Calculated properties

Within GLLB-SC, Cd2PI [P3m1, no. 156] is found to have a mean electron mass of 0.14 m_e.
A sheet of ZrSn2S6 [C2/m] (2 layers) was studied in LDA, where its mean electron mass equals 0.81 m_e.
SnGe4CSi14 [P1, no. 1] was studied in r²SCAN, where its mean electron mass equals 0.28 m_e.
Within LDA, YTaBr8 [P2, no. 3] is found to have a mean electron mass of 1.36 m_e.
A 2D slab of WSSe [R3m, no. 160] (1-layer-thick film) was studied in r²SCAN (remark: doubtful), where its mean electron mass equals 0.36 m_e.
SnGe3S6Se2 [P1] was studied in r²SCAN, where its mean electron mass equals 0.48 m_e.
Within PBE, ScIn2Y3Al6N12 [P31m, no. 157] is found to have a mean electron mass of 0.26 m_e.
Cs2AlGaS4 [C2] was studied in rev-vdW-DF2, where its mean electron mass equals 0.35 m_e.
Within LDA, a sheet of Ge2TeSe [Pmc21] (3 layers) (remark: doubtful) is found to have a mean electron mass of 0.18 m_e.
HfZr2O6 [C2, no. 5] was studied in WC, where its mean electron mass equals 1.00 m_e.
BaSrZr2O6 [Pmm2, no. 25] was studied in PBEsol, where its mean electron mass equals 0.54 m_e.
Si3SnC2 [P321, no. 150] was studied in r²SCAN, where its mean electron mass equals 0.39 m_e.